Simulation summary

With r²SCAN+rVV10, we obtain for AlIn2Mg3P3Se3 (Pmn2_1) a total magnetic moment per atom of 0.0 μB/atom.